Formula	System	Method	Remark	Result
OH-terminated α-cristobalite SiO2(101) with 4.9 single Si-OH groups per nm²	band of the antisymmetric Si-C stretch of CH3 bonded to Si (mixed with the rock of CH3 bonded to Si; skeletal bend at Si bonded to two C and two O; one mode per cell) at the reacting site after the step O-H* + SiMe3(OMe) → O-SiMe2(OMe)* + CH4, 1.6 nm² cell	DFT (PBEsol)	not checked against measurements; the product may have lower forms; rough, from few k-points	in-plane IR intensity per cell (x + y) 110 km/mol
AlN(10-10) surface with each top-layer Al capped by one NH2 and each top-layer N by one H	band of the rock of CH3 bonded to N (mixed with the rock of CH3 bonded to C; the lower in wavenumber of 2 such; 4 modes per cell) at the reacting site after the step N-H* + Hf(NEtMe)4 → N-Hf(NEtMe)3* + HNEtMe, 0.9 nm² cell	rev-vdW-DF2	not checked against measurements; the product may have lower forms	IR intensity per cell with the field normal to the surface 3.0 km/mol
bare α-Al2O3(0001) slab	band of the antisymmetric Al-O stretch of O bonded to three Al and Hf (mixed with the symmetric Hf-O stretch of O bonded to three Al and Hf; Al-O stretch of O bonded to three Al and Hf; the higher in wavenumber of 2 such; one mode per cell) at the reacting site before the step HfCl3* → HfCl2* + Cl* (earlier: HfCl4 dissociates at its bond to Cl), 1.4 nm² cell	r2SCAN+rVV10	not checked against measurements; other bonds also changed, which the equation doesn't show	IR intensity per cell with the field normal to the surface 44 km/mol
clean Ru(0001)	band of the antisymmetric C-H stretch of CH3 bonded to C (4 modes per cell) at the reacting site after the step ZnEt2 → ZnEt* + Et*, 1.0 nm² cell	DFT (PBEsol)	not checked against measurements; the product may have lower forms	IR intensity per cell with the field normal to the surface 9.2 km/mol
clean Mo(110)	band of the bend of CH bonded to two C and Ru (mixed with the C-C stretch of CH bonded to two C and Ru; the highest in wavenumber of 6 such; 2 modes per cell) at the reacting site after the step RuCp2 → Ru(C5H5)* + C5H5*, 1.1 nm² cell	DFT (PBEsol)	not checked against measurements; the product may have lower forms	IR intensity per cell with the field normal to the surface 0.0 km/mol
clean Ir(111)	band of the bend of CH bonded to two C and Ru (mixed with the C-C stretch of CH bonded to two C and Ru; twist of CH2 bonded to two C; the 2nd highest in wavenumber of 5 such; 4 modes per cell) at the reacting site after the step Ru(EtCp)2 → C14H17Ru* + H* (Ru(EtCp)2 dissociates at a C-H bond of an ethyl's CH3), 1.0 nm² cell	r2SCAN+rVV10	not checked against measurements; the product may have lower forms	IR intensity per cell with the field normal to the surface 1.4 km/mol
amorphous InGaZnO4 surface with 6.9 OH groups per nm²	band of the symmetric C-H stretch of CH3 bonded to C (3 modes per cell) at the reacting site before the step O-SiH2(NHtBu)* + H2O → O-SiH2(OH)* + tBuNH2 (earlier: SiH2(NHtBu)2 binds at O-H and loses NHtBu as tBuNH2), 1.2 nm² cell	rev-vdW-DF2	not checked against measurements; one small patch, and a learned potential made the glass	IR intensity per cell with the field normal to the surface 9.2 km/mol
clean Rh(111)	band of the symmetric N-H stretch of NH2 bonded to N and Rh (one mode per cell) at the reacting site after the step N2H4 → NHNH2* + H* (N2H4 dissociates at a bond to H), 1.0 nm² cell	rev-vdW-DF2	not checked against measurements; the product may have lower forms	IR intensity per cell with the field normal to the surface 0.2 km/mol
β-Si3N4(0001) with 6.0 NH2 and 6.0 NH per nm²	band of the antisymmetric Si-N stretch of N bonded to Hf and two Si (one mode per cell) at the reacting site after the step N-H* + HfI4 → N-HfI3* + HI, 1.5 nm² cell	rev-vdW-DF2	not checked against measurements; the product may have lower forms	IR intensity per cell with the field normal to the surface 47 km/mol
pristine m-ZrO2(-111) surface	band of the Hf-Cl stretch of Cl bonded to Hf (one mode per cell) at the reacting site after the step HfCl4 → HfCl3* + Cl*, 1.3 nm² cell	DFT (PBEsol)	not checked against measurements; the product may have lower forms; less sure, as it couples to atoms that were held	IR intensity per cell with the field normal to the surface 19 km/mol
Si0.5Ge0.5(100) with OH bonded to each dimer's Si and H bonded to its Ge, alternating from side to side along the dimer row	band of the Si-O stretch of OH bonded to Si (2 modes per cell) at the reacting site after the step O-H* + MoO2Cl2 → O-MoO2Cl* + HCl, 1.2 nm² cell	DFT (PBEsol)	not checked against measurements; one random arrangement of the alloy; the product may have lower forms	IR intensity per cell with the field normal to the surface 40 km/mol
fluorinated rutile TiO2(110), with 5.2 terminal F and 5.2 bridging F per nm²	band of the Ti-F stretch of F bonded to Ti (one mode per cell), 1.1 nm² cell	DFT (PBEsol)	not checked against measurements; one of several forms of this termination	IR intensity per cell with the field normal to the surface 330 km/mol
hydroxylated monoclinic HfO2(-111), with 2.3 terminal OH and 2.3 bridging OH per nm²	band of the torsion of OH bonded to Hf (mixed with the motion of the slab's own bonds; one mode per cell) at the reacting site before the step O-H* + Si(nPr)Cl3 → O-Si(nPr)Cl2* + HCl, 1.3 nm² cell	rev-vdW-DF2	not checked against measurements; less sure, as it couples to atoms that were held	IR intensity per cell with the field normal to the surface 17 km/mol
Ge(100)-(2×1) with the dangling bond of each dimer atom saturated by H	band of the bend of GeH bonded to three Ge (2 modes per cell) at the reacting site after the step Ge-H* + HfCl4 → Ge-HfCl3* + HCl, 1.3 nm² cell	DFT (PBEsol)	not checked against measurements; the product may have lower forms	IR intensity per cell with the field normal to the surface 0.7 km/mol
GaN(10-10) surface with each top-layer Ga capped by one NH2 and each top-layer N by one H	band of the symmetric C-H stretch of CH3 bonded to Si (3 modes per cell) at the reacting site after the step N-H* + SiMe3(NMe2) → N-SiMe3* + HNMe2, 1.0 nm² cell	DFT (PBEsol)	not checked against measurements; another conformer than in r2SCAN+rVV10; the product may have lower forms; rough, from few k-points	in-plane IR intensity per cell (x + y) 37 km/mol
Si(001)-(2×1):H surface (termination intact outside the sites involved)	band of the rock of SiH3 bonded to Ge (2 modes per cell) at the reacting site after the step SiH3CH3(g) → SiH3* + CH3* (at the two atoms of one dimer (bare Si and bare Ge)), 2.4 nm² cell	DFT (PBEsol)	not checked against measurements; the product may have lower forms; rough, from few k-points	in-plane IR intensity per cell (x + y) 25 km/mol